First-principles data

Crystal & Space group & Case & Functional & Result \\
\hline
GeSiN2O & P21 & (001) surface, 19.2 Å film & HSE06@PBE & electron affinity (EA) 3.20 eV \\
In2O3 & C2/m & (100) surface, 5.8 Å film & SevenNet-0 (machine-learned potential) & specific surface energy 0.65 J/m2 \\
Sn₂Ir & Fm-3m, #225 & Cd_Sn defect, 1 out of 16 & DFT-PBEsol & unit cell dimension a 6.342 Å; mean distance between the dopant and its 4 nearest neighbours 2.817 Å; change in average atomic volume -0.267 % \\
Ga₂In₃As₅ & Cm, #8 & neutral V_In defect (site 1 of 2), supercell size: 30 atoms, reference: pure elements & DFT-PBEsol & formation energy 2.97 eV \\
Zn₅CaO₆ & P3m1, #156 & neutral V_Zn defect (site 4 of 5), supercell size: 36 atoms, reference: pure elements & MACE-MPA-0+D3(BJ) (machine-learned potential) & formation energy 4.51 eV \\
NiPtCo & P4/nmm, #129 & - & SevenNet-0 (machine-learned potential) & stiffness matrix element C44 94.33 GPa; Poisson's ratio (Voigt–Reuss–Hill average) 0.391; isotropic aggregate VP 4.899 km s⁻¹; vt (polycrystal) 2.069 km s⁻¹; θD from elastic constants 299.7 K \\
Mo₂W₅ (001) surface & C2/m, #12 & 10.5 Å thick & DFT-PBE & mean nearest-neighbor separation 2.644 Å; vertical distance between the film's topmost and bottommost nuclei 9.377 Å; minimum interatomic distance 2.590 Å \\
Zn4SeTe3 & Amm2 & neutral Te vacancy (site 2 of 2), 32-atom cell & DFT (r2SCAN) & mean outward relaxation of the nearest neighbours around the defect -0.203 Å; greatest distance moved by any host atom 1.267 Å \\